Computed values

WC gives NiCu2 (C2/m) (under 16 GPa pressure) a density of electronic states g(E) within roughly 0.2 eV on either side of the Fermi level of 0.662 states/eV per atom.
HSE06 predicts that ordered LaGe0.25Si0.75 (Pmm2) has a computed electronic band gap of 0.00 eV.
r2SCAN predicts that InSbTe2 (C2/m) has a formation energy per atom of -0.20 eV atom⁻¹.
PBEsol gives Ag9InSn2 (P-6m2) an a-axis lattice constant of 3.035 Å, a lattice parameter c of 27.93 Å, a theoretical density of 9.859 g/cm3 and an avg. NN distance rNN of 2.874 Å.
PET-OMat-S (machine-learned potential) gives Nb5CrMn4 (P4/mmm) ((001) in-plane biaxial strain of -4.5%, no out-of-plane cell relaxation) an elastic strain energy of 102.8 meV per atom and an average in-plane normal stress (+ tensile, − compressive) of -27.91 GPa.
LDA gives KGeO (I4/mmm) (remark: doubtful: it includes the strain energy of another functional's geometry) a formation energy per atom of -1.10 eV atom⁻¹.
HSE06 gives CsRbNiBr5 (Imm2) (on the lattice of CsRbNiCl5) a computed electronic band gap of 0.96 eV.
LDA predicts that AlBNP (C2/m) (at 15 GPa) has a computed electronic band gap of 0.91 eV.
SevenNet-0 (machine-learned potential) predicts that TiFeSb (P63mc) (remark: doubtful: it relaxed to a cell whose proportions differ from the given one's by over 8%; without LO-TO splitting) has a highest optical phonon frequency at Γ of 234 cm-1.
HSE06 gives Ni2Cu2InBi (P-6m2) a formation energy per atom of 0.01 eV atom⁻¹.
Stillinger-Weber (force field) gives ordered Hg0.25Zn0.75S0.5Se0.5 (R3m) a C44 of 26.09 GPa, a ν_VRH of 0.339, a polycrystalline P-wave velocity of 4.378 km s⁻¹, a transverse wave speed cT in a polycrystalline solid of 2.159 km s⁻¹ and an elastic Debye temperature θD of 255.9 K.
TPSS predicts that ZrO2 (P3121) (remark: doubtful: it includes the strain energy of another functional's geometry) has a formation energy per atom of -3.21 eV atom⁻¹. When ZrO2 (baddeleyite, P21/c) is measured, the formation enthalpy is -1101 kJ/mol (298.15 K).